DFT results

## Ru2Al3 in #139, interstitial S diffusion, along [001], the slowest diffusion direction
RPBE + harmonic transition-state theory on rescaled r2SCAN geometries and vibrations results
remark: not checked against measurements; most of the impurity would be trapped at vacancies, so a measured diffusivity would be lower
log₁₀[D(100 °C)/(m² s⁻¹)]: -42.8
log₁₀[D(400 °C)/(m² s⁻¹)]: -26.1
log₁₀[D(800 °C)/(m² s⁻¹)]: -18.4
activation energy for diffusion from the Arrhenius slope at 400 °C: 2.76 eV
log10 of the diffusion pre-exponential factor D0 (m²/s) at 400 °C: -5.5

## OsAl in Pm-3m, Ar migration by the interstitial mechanism
PBEsol + harmonic transition-state theory on rescaled r2SCAN geometries and vibrations results
remark: not checked against measurements; the small cell strains the interstitial, raising its energy; the small cell strains the saddle, raising its energy; most of the impurity would be trapped at vacancies, so a measured diffusivity would be lower
log₁₀[D(100 °C)/(m² s⁻¹)]: -11.9
log₁₀[D(400 °C)/(m² s⁻¹)]: -9.8
log₁₀[D(800 °C)/(m² s⁻¹)]: -8.8
activation energy for diffusion from the Arrhenius slope at 400 °C: 0.35 eV
log10 of the diffusion pre-exponential factor D0 (m²/s) at 400 °C: -7.1

## TaSi2 (tantalum disilicide) in #180, interstitial C diffusion, direction of minimum diffusivity, lying in the (001) plane
PBEsol + harmonic transition-state theory on rescaled r2SCAN geometries and vibrations results
remark: not checked against measurements; most of the impurity would be trapped at vacancies, so a measured diffusivity would be lower
log₁₀[D(100 °C)/(m² s⁻¹)]: -15.7
log₁₀[D(400 °C)/(m² s⁻¹)]: -11.3
log₁₀[D(800 °C)/(m² s⁻¹)]: -9.2
activation energy for diffusion from the Arrhenius slope at 400 °C: 0.75 eV
log10 of the diffusion pre-exponential factor D0 (m²/s) at 400 °C: -5.7

## excess nitrogen atom in a-Ti37Al27C36, averaged over the simulated samples, no tunneling contribution
PBEsol + harmonic transition-state theory on rescaled r2SCAN geometries and vibrations results
remark: not checked against measurements; the glass itself settled at a site, which makes this unsure; a cell of the glass isn't fully settled; the settled glass's own saddles weren't calculated, which makes the barrier unsure; a most stable site has a host atom moved to another place, and a lower one may have been missed; for H in metallic glasses such barriers are mostly above the measured ones; a learned potential made the glass; may be off by several orders of magnitude
diffusion coefficient at 25 °C as log₁₀(D/(m²/s)): -38.0
diffusion coefficient at 100 °C as log₁₀(D/(m²/s)): -31.7
diffusion coefficient at 400 °C as log₁₀(D/(m²/s)): -20.5

## Ni2Al3 in #164, interstitial P diffusion, resting configuration: P substituting for Al, displaced Al atom pushed off its site, minimum-diffusivity direction [001]
r2SCAN + harmonic transition-state theory results
remark: not checked against measurements; one saddle of the network is mostly a move of host atoms, with an assumed prefactor; most of the impurity would be trapped at vacancies, so a measured diffusivity would be lower
log₁₀[D(100 °C)/(m² s⁻¹)]: -43.5
log₁₀[D(400 °C)/(m² s⁻¹)]: -26.5
log₁₀[D(800 °C)/(m² s⁻¹)]: -18.7
activation energy for diffusion from the Arrhenius slope at 400 °C: 2.81 eV
log10 of the diffusion pre-exponential factor D0 (m²/s) at 400 °C: -5.4

## Ti2CN in #141, interstitial O diffusion, stable site: O in place of N, N pushed out, slowest path inside the (001) plane
r2SCAN + harmonic transition-state theory results
remark: not checked against measurements; the lowest interstitial has a host atom off its site, which may take a high barrier to reach; in the undisturbed crystal it would dissolve less, bind to vacancies much more strongly and perhaps move faster; most of the impurity would be trapped at vacancies, so a measured diffusivity would be lower; reaching this path from the most stable site may cost more
log₁₀[D(100 °C)/(m² s⁻¹)]: -31.9
log₁₀[D(400 °C)/(m² s⁻¹)]: -21.2
log₁₀[D(800 °C)/(m² s⁻¹)]: -16.2
activation energy for diffusion from the Arrhenius slope at 400 °C: 1.78 eV
log10 of the diffusion pre-exponential factor D0 (m²/s) at 400 °C: -7.9

## NiSi (nickel monosilicide) in #62, interstitial C diffusion, ∥ [100], fastest axis
r2SCAN+rVV10 + harmonic transition-state theory on rescaled r2SCAN geometries and vibrations results
remark: not checked against measurements; one hop wasn't confirmed by a DFT saddle, so a barrier may be higher; reaching this path from the most stable site may cost more
log₁₀[D(100 °C)/(m² s⁻¹)]: -19.7
log₁₀[D(400 °C)/(m² s⁻¹)]: -13.8
log₁₀[D(800 °C)/(m² s⁻¹)]: -11.0
activation energy for diffusion from the Arrhenius slope at 400 °C: 0.98 eV
log10 of the diffusion pre-exponential factor D0 (m²/s) at 400 °C: -6.4

## Ni3Si (trinickel silicide) in #221, interstitial I diffusion, at the energy minimum I displaces one Si atom and sits on its lattice site
r2SCAN + harmonic transition-state theory results
remark: not checked against measurements; the lowest interstitial has a host atom off its site, which may take a high barrier to reach; the whole cell distorts with the interstitial, so it may depend much on the cell's size; the small cell strains the interstitial, raising its energy; the small cell strains the saddle, raising its energy; one saddle of the network is mostly a move of host atoms, with an assumed prefactor; a lower path may have been missed; most of the impurity would be trapped at vacancies, so a measured diffusivity would be lower; reaching this path from the most stable site may cost more
log₁₀[D(100 °C)/(m² s⁻¹)]: -36.1
log₁₀[D(400 °C)/(m² s⁻¹)]: -23.6
log₁₀[D(800 °C)/(m² s⁻¹)]: -17.8
activation energy for diffusion from the Arrhenius slope at 400 °C: 2.07 eV
log10 of the diffusion pre-exponential factor D0 (m²/s) at 400 °C: -8.1

## IrSi in Pnma, S migration by the interstitial mechanism, on the way S takes a site of Si and pushes that atom out, in the slowest direction, along [010]
r2SCAN+rVV10 + harmonic transition-state theory on rescaled r2SCAN geometries and vibrations results
remark: not checked against measurements; one saddle of the network is mostly a move of host atoms, with an assumed prefactor; most of the impurity would be trapped at vacancies, so a measured diffusivity would be lower
log₁₀[D(100 °C)/(m² s⁻¹)]: -31.2
log₁₀[D(400 °C)/(m² s⁻¹)]: -20.2
log₁₀[D(800 °C)/(m² s⁻¹)]: -15.1
activation energy for diffusion from the Arrhenius slope at 400 °C: 1.83 eV
log10 of the diffusion pre-exponential factor D0 (m²/s) at 400 °C: -6.5

## Ru (elemental ruthenium) in #194, interstitial S diffusion, along [001], the slowest diffusion direction
RPBE + harmonic transition-state theory on rescaled r2SCAN geometries and vibrations results
remark: not checked against measurements; the small cell strains the interstitial, raising its energy; the small cell strains the saddle, raising its energy; most of the impurity would be trapped at vacancies, so a measured diffusivity would be lower
log₁₀[D(100 °C)/(m² s⁻¹)]: -20.3
log₁₀[D(400 °C)/(m² s⁻¹)]: -14.1
log₁₀[D(800 °C)/(m² s⁻¹)]: -11.2
activation energy for diffusion from the Arrhenius slope at 400 °C: 1.02 eV
log10 of the diffusion pre-exponential factor D0 (m²/s) at 400 °C: -6.4

## ZrB2 in P6/mmm, C migration by the interstitial mechanism, on the way C takes a site of B and pushes that atom out, in the slowest direction, along [001]
RPBE + harmonic transition-state theory on rescaled r2SCAN geometries and vibrations results
remark: not checked against measurements; most of the impurity would be trapped at vacancies, so a measured diffusivity would be lower
log₁₀[D(100 °C)/(m² s⁻¹)]: -37.1
log₁₀[D(400 °C)/(m² s⁻¹)]: -23.1
log₁₀[D(800 °C)/(m² s⁻¹)]: -16.6
activation energy for diffusion from the Arrhenius slope at 400 °C: 2.32 eV
log10 of the diffusion pre-exponential factor D0 (m²/s) at 400 °C: -5.7

## WSi2 in I4/mmm, H migration by the interstitial mechanism, no tunneling, in the slowest direction, along [001]
PBEsol + harmonic transition-state theory on rescaled r2SCAN geometries and vibrations results
remark: not checked against measurements
log₁₀[D(100 °C)/(m² s⁻¹)]: -16.0
log₁₀[D(400 °C)/(m² s⁻¹)]: -11.2
log₁₀[D(800 °C)/(m² s⁻¹)]: -9.1
activation energy for diffusion from the Arrhenius slope at 400 °C: 0.79 eV
log10 of the diffusion pre-exponential factor D0 (m²/s) at 400 °C: -5.3